DFT results

CoAuSn6 (space group No. 148), Ni dopant on a Co site, substitution level 1/4 | r2SCAN+rVV10 | substitution energy: -0.78 eV
NbW(010) surface (space group No. 65), 9.1 Å thick layer | rMS-RPBEl | vacuum work function: 4.50 eV